Simulation summary

interstitial N at the (211) twin boundary in θ-CuAl2, solute coverage 1.36 atoms/nm² / DFT (r2SCAN) (remark: not checked against measurements; may include another fault beside the boundary) / segregation energy from the same sort of site in bulk CuAl2 (negative if bound) at the most stable site: -0.22 eV